{"formula": "TiN(100) partially O-substituted on the N sublattice at 2.8 per nm², initially bare", "case": "recoil ejection of TiO2 from the surface, outward-normal kick to the whole TiO₂ group incl. shared ligands, 3 Ti-N and 8 O-Ti bonds to the surface, Ti 0.22 Å below the highest atom, 0.71 nm² cell, 0 K, one trajectory, 16.18 eV recoil", "xc": "r2SCAN molecular dynamics", "TiO₂ kinetic energy perpendicular to the surface at 8.63 fs [eV]": 14.49, "TiO₂ kinetic energy perpendicular to the surface at 17.86 fs [eV]": 11.99, "TiO₂ kinetic energy perpendicular to the surface at 27.6 fs [eV]": 9.05, "TiO₂ kinetic energy perpendicular to the surface at 40.03 fs [eV]": 6.13, "TiO₂ kinetic energy perpendicular to the surface at 53.67 fs [eV]": 4.65, "TiO₂ kinetic energy perpendicular to the surface at 69.93 fs [eV]": 3.16}